Computed values

With PBEsol+DMFT, we obtain for FeTaTe3 (P21/m) a computed VBM–CBM gap of 0.00 eV.